## Ca2Hf3O8 (C2/m), (110) surface, ending in O over O and Ca
r2SCAN meta-GGA results
O surface-atom displacement along the outward normal, referenced to the slab center: -0.12 Å

## Ce2N2Se (P-3m1), (0001) surface, ending in half a plane of Se over Ce
r2SCAN meta-GGA results
Se surface-atom displacement along the outward normal, referenced to the slab center: -0.21 Å

## K₂NaTlF₆(100) (Fm3̄m), terminated by half a layer of K₂F₂ over NaTlF₄
r2SCAN meta-GGA results
F surface-atom displacement along the outward normal, referenced to the slab center: 0.06 Å
K surface-atom displacement along the outward normal, referenced to the slab center: -0.47 Å

## half-Heusler MnIrSb (F-43m), (110) surface, ending in MnIrSb over MnIrSb
r2SCAN meta-GGA results
Mn surface-atom displacement along the outward normal, referenced to the slab center: -0.07 Å
Ir surface-atom displacement along the outward normal, referenced to the slab center: -0.15 Å
Sb surface-atom displacement along the outward normal, referenced to the slab center: 0.09 Å

## In3GaP4 (P-43m), (210) surface, ending in half a plane of InGa over P
r2SCAN meta-GGA results
In surface-atom displacement along the outward normal, referenced to the slab center: -0.66 Å
Ga surface-atom displacement along the outward normal, referenced to the slab center: -0.92 Å

## Mg2TaN3 (Cmc21), (110) surface, ending in MgN over MgTaN
r2SCAN meta-GGA results
N surface-atom displacement along the outward normal, referenced to the slab center: 0.08 Å
Mg surface-atom displacement along the outward normal, referenced to the slab center: -0.08 Å

## CuGeF6 (P-1), (111) surface, ending in F over 2 F
r2SCAN meta-GGA results
F surface-atom displacement along the outward normal, referenced to the slab center: 0.11 Å

## ferrous dititanate(100) (Cmcm), terminated by FeTi₂O₅ over FeTi₂O₅
r2SCAN+U results
Fe surface-atom displacement along the outward normal, referenced to the slab center: -0.10 Å
Ti surface-atom displacement along the outward normal, referenced to the slab center: -0.11 Å

## ThCr2Si2-type BaCu₂S₂(101), terminated by half a layer of Ba over Cu
r2SCAN meta-GGA results
Ba surface-atom displacement along the outward normal, referenced to the slab center: -0.31 Å

## beta′-NbRu(100), terminated by half a layer of Ru over Nb
r2SCAN meta-GGA results
Ru surface-atom displacement along the outward normal, referenced to the slab center: -0.33 Å

## YSc₄Zn₅(110) (P4/mmm), terminated by YSc₄Zn₅ over YSc₄Zn₅
r2SCAN meta-GGA results
Y surface-atom displacement along the outward normal, referenced to the slab center: 0.26 Å
Sc surface-atom displacement along the outward normal, referenced to the slab center: -0.06 Å

## Nb₄AlC₃ MAX phase(101̄0), terminated by Nb₂AlC₂ over Nb₄C₂
r2SCAN meta-GGA results
Nb surface-atom displacement along the outward normal, referenced to the slab center: -0.18 Å
Al surface-atom displacement along the outward normal, referenced to the slab center: -0.24 Å
C surface-atom displacement along the outward normal, referenced to the slab center: -0.17 Å

## CaAu₂(001) (Imma), terminated by 2 Au over Ca
r2SCAN meta-GGA results
Au surface-atom displacement along the outward normal, referenced to the slab center: -0.03 Å

## BiTeSe₃(102) (P2₁/m), terminated by Te over BiSe
r2SCAN+rVV10 results
Te surface-atom displacement along the outward normal, referenced to the slab center: -0.85 Å

## Sc3AsP2 (P-3m1), (0001) surface, ending in half a plane of As over Sc
r2SCAN meta-GGA results
As surface-atom displacement along the outward normal, referenced to the slab center: -0.04 Å

## C₁₆H₁₆I₂O₁₄Zn₂(101̄) (C2), terminated by O (out of HO) over O (out of HO), 2 H, C (out of COI), OI (out of COI), H (out of HO), H (out of HO) and CH
r2SCAN+rVV10 results
O surface-atom displacement along the outward normal, referenced to the slab center: -0.36 Å